According to PBEsol, Si: silicon with 2 O and 1 Si added, structure cc02be has an energy difference ΔE with respect to the starting configuration of -0.53 eV.